Simulation summary

HSE06@PBE predicts that γ-O2Te (001) (P2_12_12_1) (t_film = 17.6 Å) has an ionization energy of 7.8 eV.

DFT (PBEsol) predicts that GaIn2Sb3 (11-20) (P3m1) (t_film = 4.5 Å) has an ionization energy of 4.8 eV.